formula  space group  case  theory  remark  result
Fe2TlTe3  Cmcm  -  PBEsol  -  V/N 25.1 Å³/atom
Hf3PtS4Te4  P2/m  -  r²SCAN+D3(BJ)  -  mean density of states in a window of roughly ±0.4 eV centred on E_F 0.259 states/eV per atom
C5CrMo2Zr2  R3m  -2% [0001] uniaxial strain  r²SCAN  -  V/N 10.9 Å³/atom
lithium scandate  R-3m  -  SevenNet-l3i5+D3(BJ) (machine-learned potential)  -  second-order elastic constant C11 220.8 GPa; second-order elastic constant C12 70.87 GPa; second-order elastic constant C13 36.32 GPa; second-order elastic constant C33 285.2 GPa; second-order elastic constant C44 -21.61 GPa
AsGa2In5Sb6  R3m  -  revPBE0  -  calculated minimum vertical band gap 0.559 eV
cobalt antimony sulfide  P2_1/c  -  PET-OMat-S (machine-learned potential)  -  enthalpy of formation -0.36 eV atom⁻¹
Ge4Ir3La2Rh  P-4m2  external pressure of 5 GPa  r²SCAN  -  reflectivity at 589 nm 51.95 %; refractive index n (λ = 589 nm) 2.626; k at 589 nm 2.952; refractive index n (λ = 193 nm) 2.135; k at 193 nm 1.835
O6Pb3Se  R-3  -  PBEsol  -  second-order elastic constant C13 63.72 GPa; second-order elastic constant C33 135.8 GPa; second-order elastic constant C44 36.85 GPa; Hill-averaged Poisson ratio 0.367; isotropic aggregate V_P 3.718 km s⁻¹; isotropic aggregate V_S 1.704 km s⁻¹
Pt5Li4  I4/mmm  -  r²SCAN  -  density 12.81 g/cm^3; avg. NN distance r_NN 2.584 angstrom; unit-cell edge length a 8.258 angstrom; cell length c 3.813 angstrom; mean Pt-site bond distance (CN = 12) 2.699 angstrom
GaLaY3Zn3  R3m  ordering with R3m symmetry, 50% of pairs unlike  r²SCAN+rVV10+SOC  -  mean density of states in a window of roughly ±0.4 eV centred on E_F 0.761 states/eV per atom
LuBiO2  R-3m  -0.75% uniaxial strain along [0001]  PBEsol  -  V/N 17.3 Å³/atom
Fe3MnNiPt  Pmm2  -  SOGGA  doubtful  net magnetization 0.95 μ_B/atom
Al5FeHf  P4/mmm  biaxially strained by -2.4% in the (110) plane  rSCAN  doubtful: the average over energy may be far from the value at the Fermi level itself, and can even change the other way  mean density of states in a window of roughly ±0.2 eV centred on E_F 0.354 states/eV per atom
CaI2O6  C2/c  -  DD-r²SCANH  -  calculated minimum vertical band gap 5.975 eV
Hf2O8SiZr  P-42m  -  PBEsol  -  calculated minimum vertical band gap 3.928 eV
SnSeO5  C2/c  at 6 GPa  PBEsol  -  effective mass of electrons 0.44 m_0